According to r2SCAN+U, tetragonal K2VBr4F2 [I4/mmm] has a density of 3.30 g/cm3 and a decomposition energy ΔE_d (compound minus competing phases) of 16 meV per atom.
At the PBE level, rhombohedral Ti3Zn2B5 [R-3m] shows a G-modulus of 132 GPa and a Young's modulus (Y) of 311 GPa.
At the HSE06 level, orthorhombic Cs2HgGe4 [Pmmn] shows a computed electronic band gap of 0.99 eV.
According to r²SCAN, Th2GeSi [Cm] has a net spin moment of 0.00 μB per atom.
At the r²SCAN level, Rb2NaGdCl6 [P21/c] shows an enthalpy of formation of -2.42 eV/atom.
At the r²SCAN level, hexagonal AcCuP [P63/mmc] shows a density of 8.18 g/cm3, a decomposition energy ΔE_d (compound minus competing phases) of 141 meV per atom, a crystal binding energy relative to isolated atoms of 4.63 eV/atom and a density of states at the Fermi level of 0.49 per eV per atom.
According to r2SCANh, trigonal ThSn2O6 [P-31m] has a net spin moment of 0.00 μB per atom.
At the r²SCAN level, tetragonal ordered In0.75Ga0.25P [I-42m] shows an enthalpy of formation of -0.40 eV/atom.
At the r2SCAN0 level, tetragonal Rb2BaCl4 [I-42d] shows a computed electronic band gap of 7.62 eV.
According to r²SCAN, Li5CrMn3Sb4 [Cm] has a maximum local magnetic moment of 4.18 Bohr magnetons, a magnetic polarization J of 0.00 T and a FM stabilisation energy against the most favourable competing order of -324 meV per magnetic atom.
According to r²SCAN, Li2EuGeO4 [I-42m] has a volume per atom of 11.6 Å3/atom.
At the r2SCAN+U level, Ca2MnTaO6 [P21/m] shows a net spin moment of 0.00 μB per atom.
According to r²SCAN, LaRh2Ge2 [I4/mmm] has a G-modulus of 69 GPa and a Young's modulus (Y) of 175 GPa.
At the r²SCAN level, cubic Nb3Sb2Te5 [I-43m] shows a density of 7.96 g/cm3, a decomposition energy ΔE_d (compound minus competing phases) of 6 meV per atom and a crystal binding energy relative to isolated atoms of 4.04 eV/atom.
According to r2SCAN+U, monoclinic ordered W0.5Mo0.5O3 [P21/c] has an enthalpy of formation of -2.05 eV/atom.
According to PBE, Na3La2(BO3)3 [Amm2] has a volume per atom of 12.8 Å3/atom.